GLLB-SC run on Zr₂HfGeO₈ (space group P-4m2, No. 115), under 10 GPa pressure (remark: doubtful) finished: hole mass (harmonic mean over directions) = 1.603 m_e
DFT (PBE) run on SnGeTi₂O₈ (space group Pmmm, No. 47), uniaxial [001] strain of +1.6%, laterally clamped finished: hole mass (harmonic mean over directions) = 1.698 m_e
DFT (PBEsol) run on IrRu (space group P-6m2, No. 187) finished: density of states within about 0.2 eV of the Fermi level = 0.862 states/eV per atom, mean Fermi velocity = 5.624 10⁵ m/s
DFT (r2SCAN) run on NiPt₂Co (space group Pmmm, No. 47) finished: calculated band gap = 0.00 eV
HSE06@PBE run on AgNa₂KO₂ (space group I4mm, No. 107) finished: calculated band gap = 3.29 eV
DFT (PBE) run on ordered Hg₀.₅Zn₀.₅Te (space group P3m1, No. 156) finished: volume = 33.1 Å³/atom
DFT (PBE) run on Tb3Co4Ge4 (space group Fmm2) finished: volume = 17.4 Å³/atom
DFT (PBE) run on Sn₁₁GaMn₁₂Zr₂ (space group P-6m2, No. 187) finished: volume = 17.1 Å³/atom
DFT (PBE) run on Re₃O₄ (space group R-3m, No. 166) finished: density of states within about 0.4 eV of the Fermi level = 0.447 states/eV per atom
SCAN run on KH₂PO₃Te (space group Cm, No. 8), uniaxially strained by -1.2% along [010] finished: volume = 16.2 Å³/atom
WC run on Li2CoGeO4 (space group P2/m) finished: magnetic moment = 0.37 μB/atom
DFT (PBEsol) run on rock-salt ZnO (space group Fm-3m), +1% uniaxial strain along [110] finished: energy relative to the unstrained cell = 0.532 meV/atom, uniaxial stress, positive in tension = 1.858 GPa